Calculated properties

| Crystal | Space group | Theory | Remark | Result |
|---|---|---|---|---|
| YZrCo2 | #123 | HSE06 hybrid DFT | - | computed band-gap energy 0.00 eV |
| Mo2Pd10Cu3Ag | #38 | HSE06 hybrid DFT | doubtful: it includes the strain energy of another functional's geometry | energy of mixing ΔE_mix (reference states: MoPd5Ag2 and MoPd5Cu2, both in space group I4/mmm) 13.41 meV/atom |